r2SCAN + transition-state theory with a kT/h prefactor gives an interfacial O vacancy in Al-doped HfO2/SiO2 on Si(001) (0.8 Å into the amorphous SiO2 from interface 2, the first interface of SiO2 with HfO2, total charge 0, reaction: Si-Si + H2 → Si-H + H-Si) (remark: one path at one site in one model; may include a change elsewhere in the stack; not checked against measurements) a log10(kf/s⁻¹) with zero-point energy correction at 125 °C of -20.8, a log10(kf/s⁻¹) with zero-point energy correction at 400 °C of -6.8, a common logarithm of the zero-point-corrected back-reaction rate in s⁻¹ at 125 °C of -21.8 and a common logarithm of the zero-point-corrected back-reaction rate in s⁻¹ at 400 °C of -7.4.